{"compound": "orthorhombic Fe3B4", "space_group": "Immm, orthorhombic", "system": "S_B (9-fold site), 1 in 20", "method": "DFT-r2SCAN", "substitutional energy [eV]": 3.14}
{"compound": "cubic Pd6BBi2", "space_group": "Fm-3m, cubic", "system": "(111) facet, 4.8 Å film", "method": "PET-OMAD-S (machine-learned potential)", "E_surf [J/m²]": 0.79}